Calculated properties

[a mean-field microkinetic model on rev-vdW-DF2 (worse than guessing on published processes)] thermal Cu ALD on a Cu(111) surface with [Cu(Me-amd)]2 as precursor and H₂O₂ as co-reactant, doses: 10 Pa for 2 s then 100 Pa for 10 s, with 5 s purges, Me-amd: N,N'-dimethylacetamidinate (remark: this model missed its lab check; the precursor already loosens a ligand as it lands; the model has no sink for the precursor's carbon, so any that stays limits growth; saturation is unsure, as dense layers rebuild the surface; self-limited growth, with solid Cu2O favoured; not yet steady): net growth per cycle (GPC) of Cu at 100 °C = 0.61 atoms/nm²